First-principles data

When As on Ga's site near the interface of HfO2 on GaAs(110) (7.1 Å into the GaAs from interface 2, the lower (110) face of GaAs against HfO2, at a site bonded to 4 As) is calculated with HSE06 (remark: one site in one model; shallow levels aren't counted), the thermodynamically stable charge state for E_F at the GaAs valence band maximum is 2 e and the stable charge state at the CBM of GaAs is 0.00 e.

When interstitial H near the Al2O3/GaAs(001) interface, the GaAs being As-terminated (2.4 Å into the GaAs from interface 2, the lower As-terminated (001) face of GaAs against Al2O3, bonded to 1 As at charge +1, bonded to 1 Ga at charge -1) is calculated with TASK (remark: one site in one model; shallow levels aren't counted; its depth differs with its charge), the thermodynamically stable charge state for E_F at the GaAs valence band maximum is 1 e and the stable charge state at the CBM of GaAs is -1 e.